Simulation summary

Nb₄Sn₃ [I4/mmm, No. 139] by GGA-PBEsol (remark: without LO-TO splitting) → maximum zone-center phonon frequency (no LO-TO splitting) 222 1/cm